{"compound": "tungsten trisulphide", "space_group": "Imma, no. 74", "system": "neutral W vacancy, S-rich environment, 32 atoms per supercell", "method": "GGA-PBEsol", "E_form [eV]": 1.34}